DFT (r2SCAN) run on titanium at the Σ11 (113)[1-10] symmetric tilt boundary of body-centered cubic Mo, substituting on the most open Mo site, one solute atom per 0.99 nm² (remark: this method missed its lab check) finished: solute binding energy relative to a substitutional site in bulk Mo, negative if bound = -0.28 eV